First-principles data

| crystal | symmetry | case | functional | electron affinity χ [eV] | experiment |
|---|---|---|---|---|---|
| Ga$_{3}$AsSb$_{2}$ | P3m1 | (11$\bar{2}$0) surface, 8.5 Å film | PBE+D3 | 3.91 | - |
| polar orthorhombic zirconia | - | (100) surface, 10.6 Å film | PBE0@PBE | 2.31 | ZrO2 (phase not stated): electron affinity = 2.07 eV |